Computed values

Ga-substituted Pbca ZrO₂ (antipolar orthorhombic), Ga/(all cations) = 12.5%, compensating O vacancy site fraction = 3.12% (epitaxial constraint: polar phase (111), biaxial strain -2%, orientation of lowest energy for this phase, 1 SQS, Zr₂₈Ga₄O₆₂) was studied in r2SCAN+rVV10 (remark: not checked against measurements; the monoclinic phase is strongly distorted), where its energy relative to the monoclinic film equals 4.5 meV per formula unit.